Q: What does ωB97X-D3(BJ) give for gaseous GeFCl⁺ (doublet, cation of: chlorofluorogermylene)?
A: The Hirshfeld atomic charge of Ge is 0.93 e, the Hirshfeld atomic charge of F is -0.10 e, the Hirshfeld atomic charge of Cl is 0.17 e, the Hirshfeld spin population on the Ge atom is 0.60, the Hirshfeld spin population on the F atom is 0.13 and the Hirshfeld spin population on the Cl atom is 0.27.

Q: What does DFT (r2SCAN) give for V_O in a-InGaZnO4 (cooling rate 270 K/ps) (model 1 (168 atoms/cell)) (remark: a learned potential made the glass; not checked against measurements; corrected for the glass's own relaxation)?
A: The percolation barrier for migration, referenced to the deepest site, charge +2 is 1.52 eV.

Task: estimate the RPBE result for Rh substituting for Al at the Σ3 (111)[1-10] symmetric tilt grain boundary in CsCl-type RhAl (one antisite atom per 0.61 nm²) (remark: not checked against measurements).
Answer: E_seg at the most stable segregation site, relative to a substitutional site in bulk RhAl (negative if bound) -0.41 eV

Q: What does DFT (r2SCAN) give for Cu migration by the interstitial mechanism in Ti2CN in I41/amd (an ordered alloy) (remark: not checked against measurements)?
A: The Em along [100] is 1.49 eV, the 3D migration barrier is 1.61 eV and the highest saddle-point energy along the Cu diffusion path relative to bulk Cu is 8.12 eV.